DFT results

With PBEsol, we obtain for the rosiaite-type SrSb2O6(10-11) surface (slab thickness = 10.5 Å) a surface formation energy of 0.90 J/m2. Calculations on Hf2ZrSnTi4O16 in C2 with PBE yield an avg. distance from Zr to its 8 NNs of 2.224 angstrom and an avg. distance from Sn to its 8 NNs of 2.227 angstrom.